DFT results

When Al3Cu2CoCa3Sr3 (Cm) (under an applied pressure of 0.5 GPa) is calculated with GGA-PBEsol (remark: without LO-TO splitting), the top zone-centre optical mode is 308 cm-1.

We ran PET-OMat-S+D3(BJ) (machine-learned potential) on Al3GaAsSb3 (R3m) (uniaxial strain ε = +3% along [1-100]) (remark: without LO-TO splitting) and found that its top zone-centre optical mode is 357 cm-1.

When SnTaTi2 (Fm-3m) is calculated with GGA-PBEsol (remark: without LO-TO splitting), the top zone-centre optical mode is 254 cm-1.

We ran HSE on AgYTe2 (P2_12_12_1) (remark: without LO-TO splitting) and found that its top zone-centre optical mode is 186 cm-1.